According to DD-RSH-CAM, Zn at the Be position (ZnBe) in wurtzite beryllium oxide (P6₃mc, #186) has a shortest Zn–O bond length, q = -2 of 1.96 Å and an off-center distance of the Zn dopant, charge state -2 of 0.14 Å.
According to HSE06, Zn in an interstitial position (Znᵢ) in anatase titanium dioxide (I4₁/amd, #141) has a shortest Zn–O bond length, q = +2 of 1.95 Å.
At the r2SCAN level, Zn in an interstitial position (Znᵢ) in cubic indium oxide shows a shortest Zn–O bond length, q = +2 of 2.10 Å.
At the DD-RSH-CAM level, Zn on Ba's site in tetragonal BaTiO3 (P4mm) (remark: the perfect host is probably unstable at 0 K) shows a shortest Zn–O bond length, q = +4 of 1.96 Å, an off-center distance of the Zn dopant, charge state +4 of 0.96 Å, a shortest Zn–O bond length, q = +3 of 2.01 Å, an off-center distance of the Zn dopant, charge state +3 of 1.11 Å, a shortest Zn–O bond length, q = 0 of 2.02 Å and an off-center distance of the Zn dopant, charge state 0 of 1.18 Å.
At the HSE06 level, Zn at the Li position (ZnLi) in ferroelectric lithium tantalate shows a shortest Zn–O bond length, q = +1 of 2.01 Å, an off-center distance of the Zn dopant, charge state +1 of 0.04 Å, a shortest Zn–O bond length, q = 0 of 1.99 Å and an off-center distance of the Zn dopant, charge state 0 of 0.04 Å.
According to r2SCAN, Zn at the Ge position (ZnGe) in alpha-quartz germanium dioxide has a shortest Zn–O bond length, q = -1 of 1.86 Å, an off-center distance of the Zn dopant, charge state -1 of 0.04 Å, a shortest Zn–O bond length, q = -2 of 1.92 Å and an off-center distance of the Zn dopant, charge state -2 of 0.15 Å.
At the HSE06 level, interstitial Zn in MgO (Fm-3m) shows a shortest Zn–O bond length, q = +2 of 1.86 Å, a shortest Zn–O bond length, q = +1 of 1.91 Å and a shortest Zn–O bond length, q = 0 of 1.97 Å.
According to HSE06, Zn on Te's site in alpha-TeO2 (P41212) has a shortest Zn–O bond length, q = 0 of 1.96 Å, an off-center distance of the Zn dopant, charge state 0 of 0.35 Å, a shortest Zn–O bond length, q = -2 of 1.91 Å and an off-center distance of the Zn dopant, charge state -2 of 0.44 Å.
At the DD-RSH-CAM level, Zn on Ta's site in B-Ta2O5 (C2/c) shows a shortest Zn–O bond length, q = -2 of 1.99 Å, an off-center distance of the Zn dopant, charge state -2 of 0.14 Å, a shortest Zn–O bond length, q = -3 of 1.95 Å and an off-center distance of the Zn dopant, charge state -3 of 0.05 Å.
According to r2SCAN, Zn at the Nb position (ZnNb) in ferroelectric lithium niobate (R3c, #161) has a shortest Zn–O bond length, q = +3 of 1.85 Å, an off-center distance of the Zn dopant, charge state +3 of 1.06 Å, a shortest Zn–O bond length, q = +2 of 1.84 Å, an off-center distance of the Zn dopant, charge state +2 of 1.02 Å, a shortest Zn–O bond length, q = +1 of 1.91 Å and an off-center distance of the Zn dopant, charge state +1 of 0.64 Å.
According to HSE06, Zn in an interstitial position (Znᵢ) in Dy₂O₃ (dysprosium oxide) (Ia3̄, #206) has a shortest Zn–O bond length, q = +2 of 1.90 Å, a shortest Zn–O bond length, q = 0 of 1.94 Å, a shortest Zn–O bond length, q = -1 of 2.04 Å and a shortest Zn–O bond length, q = -2 of 2.06 Å.
At the DD-RSH-CAM level, Zn on Y's site in cubic Y2O3 (Ia-3) (on the 24d site with 6 O neighbours at a mean 2.28 Å) (remark: this charge state isn't settled) shows a shortest Zn–O bond length, q = +3 of 1.96 Å and an off-center distance of the Zn dopant, charge state +3 of 0.65 Å.
According to HSE06, Zn in an interstitial position (Znᵢ) in B-niobium pentoxide has a shortest Zn–O bond length, q = +2 of 1.95 Å and a shortest Zn–O bond length, q = +1 of 1.94 Å.
According to HSE06, Zn on Y's site in rhombohedral YOF (R-3m) (remark: this charge state isn't settled) has a shortest Zn–O bond length, q = -1 of 2.03 Å, an off-center distance of the Zn dopant, charge state -1 of 0.46 Å, a shortest Zn–O bond length, q = -3 of 2.53 Å and an off-center distance of the Zn dopant, charge state -3 of 0.02 Å.
At the DD-RSH-CAM level, Zn in an interstitial position (Znᵢ) in hexagonal lanthanum oxide shows a shortest Zn–O bond length, q = +2 of 1.95 Å, a shortest Zn–O bond length, q = 0 of 2.50 Å, a shortest Zn–O bond length, q = -1 of 2.02 Å, a shortest Zn–O bond length, q = -3 of 2.07 Å and a shortest Zn–O bond length, q = -4 of 2.10 Å.